First-principles data

Calculations on Ga2SiS [I-42d] (element: Si) with r²SCAN yield an avg. screening shift (Si 2p3/2) of -0.10 eV.